At the RPBE//r2SCAN+rVV10 level, the reaction OH(surface) + HF(g) → F(surface) + H2O(g) on hydroxylated α-Al2O3(0001) with 15.3 bridge-bonded OH per nm², in which 5.1 OH per nm² have been substituted by F (1.37 nm² slab cell) (remark: not checked against measurements) shows a mean reaction energy (from zero up to this coverage) of -0.79 eV and a mean reaction energy (from 0.7 per nm² up to this coverage) of -0.78 eV.
At the r2SCAN+rVV10 level, the reaction 1/2 F2(g) → F(surface) on initially clean Al(100) after adsorption of 0.8 F atoms per nm² (1.27 nm² slab cell) (remark: this method missed its lab check) shows a mean reaction energy (from zero up to this coverage) of -4.39 eV.
At the r2SCAN+rVV10 level, the reaction 1/2 Br2(g) → Br(surface) on initially clean Cu(111) after adsorption of 9.1 Br atoms per nm² (0.66 nm² slab cell) (remark: this method missed its lab check; a rebuilt layer, which a real surface needn't reach) shows a mean reaction energy (from zero up to this coverage) of -1.59 eV and a mean reaction energy (from 6.1 per nm² up to this coverage) of -0.33 eV.
At the rev-vdW-DF2//r2SCAN+rVV10 level, the reaction H(surface) + HF(g) → F(surface) + H2(g) on Si0.5Ge0.5(100)-(2×1) with one H per dimer atom, after substituting F for 0.8 H per nm² (1.23 nm² slab cell) (remark: r2SCAN+rVV10 missed its lab check on metals; one random arrangement of the alloy) shows a mean reaction energy (from zero up to this coverage) of -0.99 eV.
At the rev-vdW-DF2//r2SCAN+rVV10 level, the reaction OH(surface) + HCl(g) → Cl(surface) + H2O(g) on hydroxylated (111) surface of MgO bearing 13.1 bridging OH groups per nm², following replacement of 1.1 of these groups per nm² with chlorine (0.92 nm² slab cell) (remark: not checked against measurements) shows a mean reaction energy (from zero up to this coverage) of -0.36 eV.
According to r2SCAN+rVV10, the reaction O(surface) + 2 HCl(g) → 2 Cl(surface) + H2O(g) on amorphous HfO2 with 2.5 oxygen atoms per nm² of its clean surface exchanged for chlorine at 2 Cl per O (1.20 nm² slab cell) (remark: not checked against measurements; a rebuilt layer, which a real surface needn't reach; one patch of a glass that a learned potential made) has a mean reaction energy (from zero up to this coverage) of -2.06 eV and a mean reaction energy (from 0.8 per nm² up to this coverage) of -1.66 eV.
According to r2SCAN+rVV10, the reaction HF(g) → F(surface) + 1/2 H2(g) on initially bare NiAl(110), after adsorbing 26.0 F per nm² (0.92 nm² cell) (remark: this method missed its lab check; a rebuilt layer, which a real surface needn't reach) has a mean reaction energy (from zero up to this coverage) of -1.69 eV.
According to HSE06//r2SCAN+rVV10, the reaction Cl(surface) + 1/2 F2(g) → F(surface) + 1/2 Cl2(g) on (2×1) Si(100) with Cl on every dimer atom, one each, after 6.8 nm⁻² of the Cl is displaced by F (1.18 nm² slab cell) (remark: r2SCAN+rVV10 missed its lab check on metals) has a mean reaction energy (from zero up to this coverage) of -2.12 eV.
At the r2SCAN+rVV10 level, the reaction 1/2 Br2(g) → Br(surface) on initially clean Mo(110) after adsorption of 7.2 Br atoms per nm² (0.84 nm² slab cell) (remark: this method missed its lab check) shows a mean reaction energy (from zero up to this coverage) of -2.88 eV and a mean reaction energy (from 4.8 per nm² up to this coverage) of -2.48 eV.
At the RPBE//r2SCAN+rVV10 level, the reaction HF(g) → HF(surface, split or whole) on β-Si3N4(0001) with 6.0 NH2 and 6.0 NH per nm², after adsorbing 4.0 HF per nm² (1.50 nm² cell) (remark: not checked against measurements) shows a mean reaction energy (from zero up to this coverage) of -0.90 eV and a mean reaction energy (from 2.7 per nm² up to this coverage) of -0.84 eV.
At the rev-vdW-DF2//r2SCAN+rVV10 level, the reaction N(surface) + 3/2 F2(g) → 3 F(surface) + 1/2 N2(g) on initially bare AlN(10-10), after replacing 2.2 N per nm² by 3 F each (0.93 nm² slab cell) (remark: not checked against measurements) shows a mean reaction energy (from zero up to this coverage) of -13.42 eV.
At the (RPA+rSE)@PBEsol//r2SCAN+rVV10 level, the reaction HCl(g) → HCl(surface, split or whole) on restructured a-SiO2 with OH groups after adsorption of 0.7 HCl molecules per nm² (1.45 nm² slab cell) (remark: not checked against measurements; one patch of a glass that a learned potential made) shows a mean reaction energy (from zero up to this coverage) of -0.44 eV.